| Crystal | Case | Method | Effective coordination number of N | Mean bond length of N [Å] |
|---|---|---|---|---|
| layered hexagonal (held flat) Al0.67Sc0.33N with Ga on 8.33% of the cation sites | clamped to the wurtzite phase's (0001) plane at +2% biaxial strain, one quasi-random Al28Sc16Ga4N48 cell | r²SCAN+rVV10 | 4.0 | 1.960 |
| rocksalt-structured Al₀.₇₅Sc₀.₂₅N with substitutional Hf (12.5% of cation sites) and charge-compensating cation vacancies (4.17% of cation sites) | zero stress, one Al₂₈Sc₁₂Hf₆N₄₈ special quasirandom structure (SQS) | r²SCAN+rVV10 | 5.5 | 2.102 |
| wurtzite Al₀.₆₇Sc₀.₃₃N doped with 8.33% La on the cation sites | (0001) film, εxx = εyy = -3%, single SQS cell (Al₂₈Sc₁₆La₄N₄₈) | r²SCAN+rVV10 | 3.6 | 1.948 |
| Hf-doped layered hexagonal Al₀.₆₇Sc₀.₃₃N with charge-compensating cation vacancies (Hf on 18.8%, vacancies on 6.25% of cation sites), layers held flat | zero stress, one Al₂₀Sc₁₆Hf₉N₄₈ special quasirandom structure (SQS) | r²SCAN+rVV10 | 4.2 | 2.048 |
| rocksalt-structured Al₀.₆₇Sc₀.₃₃N with substitutional Ti (18.8% of cation sites) and charge-compensating cation vacancies (6.25% of cation sites) | zero stress, one Al₂₀Sc₁₆Ti₉N₄₈ special quasirandom structure (SQS) | r²SCAN+rVV10 | 5.3 | 2.096 |
| AlN:Ca,Ge (8.33 and 8.33 cat%, respectively), layered hexagonal structure with the layers fixed flat | zero stress, one Al₄₀Ca₄Ge₄N₄₈ special quasirandom structure (SQS) | r²SCAN+rVV10 | 4.4 | 1.964 |
| wurtzite-type GaN with magnesium substituted on 25% and niobium on 12.5% of the cation sites | zero stress, one Ga₃₀Mg₁₂Nb₆N₄₈ special quasirandom structure (SQS) | r²SCAN+rVV10 | 3.9 | 1.974 |
| rock salt Al0.75Sc0.25N with Gd on 2.08% of the cation sites | stress-free, one quasi-random Al35Sc12GdN48 cell | r²SCAN+rVV10 | 5.8 | 2.084 |